First-principles data

Task: estimate the r2SCAN with HSE06 band edges result for a Pr_Mg center in Al₂MgO₄ spinel [Fd3̄m, no. 227] (remark: further charges may be stable).
Answer: number of unpaired spins in the +1 charge state (4f electrons not counted) 0.00 and number of unpaired spins in the 0 charge state (4f electrons not counted) 1

Q: What does r2SCAN with HSE06 band edges give for a V_Tm center in UTm₆O₁₂ [R3̄, no. 148]?
A: The number of unpaired spins in the -2 charge state (4f electrons not counted) is 1 and the number of unpaired spins in the -3 charge state (4f electrons not counted) is 0.00.

Task: estimate the r2SCAN with HSE06 band edges result for an Er_Mg center in MgSeO₄ [Cmcm, no. 63].
Answer: number of unpaired spins in the +1 charge state (4f electrons not counted) 0.00, number of unpaired spins in the 0 charge state (4f electrons not counted) 1 and number of unpaired spins in the -1 charge state (4f electrons not counted) 0.00

Task: estimate the r2SCAN with HSE06 band edges result for a Ndᵢ center in CuNdS₂ [P2₁/c, no. 14] (remark: further charges may be stable).
Answer: number of unpaired spins in the +3 charge state (4f electrons not counted) 0.00, number of unpaired spins in the +2 charge state (4f electrons not counted) 1 and number of unpaired spins in the +1 charge state (4f electrons not counted) 0.00

Task: estimate the r2SCAN with HSE06 band edges result for Mg on Tb's site in LiTbSe2 [R-3m].
Answer: number of unpaired spins in the +1 charge state (4f electrons not counted) 0.00, number of unpaired spins in the 0 charge state (4f electrons not counted) 1 and number of unpaired spins in the -1 charge state (4f electrons not counted) 0.00

Task: estimate the r2SCAN+rVV10 with HSE06 band edges result for a Pm_K center in K₂Te [Fm3̄m, no. 225] (remark: further charges may be stable).
Answer: number of unpaired spins in the +2 charge state (4f electrons not counted) 0.00 and number of unpaired spins in the +1 charge state (4f electrons not counted) 1

Q: What does r2SCAN+rVV10 with HSE06 band edges give for Tb vacancy in CsTbZnSe3 [Cmcm] (remark: further charges may be stable)?
A: The number of unpaired spins in the +1 charge state (4f electrons not counted) is 0.00, the number of unpaired spins in the -1 charge state (4f electrons not counted) is 0.00, the number of unpaired spins in the -2 charge state (4f electrons not counted) is 1 and the number of unpaired spins in the -3 charge state (4f electrons not counted) is 0.00.

Q: What does r2SCAN+rVV10 with HSE06 band edges give for a V_Pr center in PrCsS₂ [R3̄m, no. 166] (remark: further charges may be stable)?
A: The number of unpaired spins in the +3 charge state (4f electrons not counted) is 0.00, the number of unpaired spins in the +1 charge state (4f electrons not counted) is 0.00, the number of unpaired spins in the -2 charge state (4f electrons not counted) is 1 and the number of unpaired spins in the -3 charge state (4f electrons not counted) is 0.00.